DFT results

Q: What does r2SCAN give for P-decorated Σ11 (113)[1-10] STGB of FCC Rh (interstitial occupancy, solute areal density of 1.19×10¹⁴ cm⁻²)?
A: The min. P-Rh interatomic distance, d_min is 2.19 angstrom, the net atomic charge of the P solute from Bader analysis is 0.29 e and the increase in normal expansion over the pure, solute-free grain boundary is 0.10 angstrom.